DFT results

compound, symmetry, case, method, conduction band minimum below the vacuum level [eV]
tetragonal Cu2InGaSe4, "I-4, #82", "(1 0 2)-oriented surface, Se termination above Cu2InGaSe2, from the bulk band edges", HSE06, 4.56